Simulation summary

Bi3NbO7 in P-1 was studied in DFT-HSE06 (remark: without LO-TO splitting), where its highest optical phonon frequency at Γ equals 825 cm-1. Tl5TiF9 in Pmc2_1 was studied in DFT-r2SCAN (remark: without LO-TO splitting), where its highest optical phonon frequency at Γ equals 587 cm-1.